Computed values

NiPtAl (space group Pnma, #62) by DFT (r2SCAN) -> mean distance from Ni to its 13 nearest neighbours 2.696 Å
HfFeIr₂CoNiGa₂ (space group I2₁2₁2₁, #24) by DFT-PBEsol -> mean distance from Ni to its 13 nearest neighbours 2.720 Å
Ti₃Co₃Ni₂Al₂ (space group C2/m, #12) by DFT (r2SCAN) -> mean distance from Ni to its 13 nearest neighbours 2.687 Å